LiNi$_4$CuSi$_2$ [P4/mmm] was studied in r2SCAN, where its formation energy equals -0.41 eV per atom.